Computed values

| compound | space group | theory | result |
|---|---|---|---|
| AgCd8 | I4/mmm | r²SCAN | ΔE$_f$ 0.02 eV per atom |
| ScTi$_2$Tc$_4$(01$\bar{1}$2) surface | R$\bar{3}$m, no. 166 | r²SCAN | E$_{surf}$ 2.73 J m⁻² |